Calculated properties

In$_6$PSb$_5$ (100) in #5, t$_{film}$ = 13.6 Å by PBEsol => ionisation energy 4.6 eV
Ta$_2$Nb$_2$CN$_3$ in #8 by PET-OMat-S (machine-learned potential) => enthalpy of formation -1.0 eV per atom
AgSn in I4/m, (110) surface, 22.5 Å film by r²SCAN => avg. NN distance r$_{NN}$ 2.886 Å, slab thickness between the outermost nuclei 21.62 Å, minimum interatomic distance 2.842 Å
ZnS in P3m1, V substituting for Zn (site 3 of 8), 1 in 24 by PBEsol+DMFT => highest long-lived on-site d-electron moment in the paramagnetic (PM) phase 2.863 μB, largest instantaneous d-shell moment m$_{inst}$ 2.974 μB
Mg2Sn2GeO8 in C2 by WC => energy relative to the composition-weighted average of Mg$_2$Ge$_3$O$_8$ and Mg$_2$Sn$_3$O$_8$ in their C2/m forms 15.09 meV atom⁻¹
Hf2CN4 in P-3m1 by HSE06 => length of lattice vector a 3.521 Å, length of lattice vector c 8.023 Å, ρ 8.194 g/cm³, avg. NN distance r$_{NN}$ 1.715 Å, minimum interatomic distance 1.221 Å
BaYBi in I4/mmm, (001) surface, 9.1 Å film by optB88-vdW => vacuum work function 0.6 eV
Sc$_4$BBr$_3$Cl$_2$ in #2, I substituting for Br (site 1 of 2), sublattice concentration 1/9 by r²SCAN => substitution energy E$_{sub}$ 0.9 eV
Heusler TiCo$_2$Al in #225, Pt substituting for Co, sublattice concentration 1/16 by MACE-MPA-0 (machine-learned potential) => substitution energy E$_{sub}$ -0.5 eV
β-RbCuC$_2$ (110), t$_{film}$ = 9.5 Å by PBEsol => electron affinity 2.8 eV
Zn6Hg2S6TeSe in Imm2 by HSE06 => calculated energy gap 1.6 eV
TiTaC$_2$ in #99, Pb substituting for Ta (site 1 of 3), sublattice concentration 1/12 by r²SCAN => length of lattice vector a 3.135 Å, length of lattice vector c 13.25 Å, average distance from the impurity site to the 6 nearest atoms 2.310 Å, lattice volume change on a per-atom basis 1.771 %